First-principles data

Task: estimate the PET-OMat-S (machine-learned potential) result for Nb6CN5 (space group P-3m1).
Answer: isotropic shear modulus μ (Hill approximation) 118.0 GPa, VRH-averaged elastic modulus E 310.2 GPa, C11 408.7 GPa, C12 197.8 GPa, C13 219.3 GPa and C33 410.7 GPa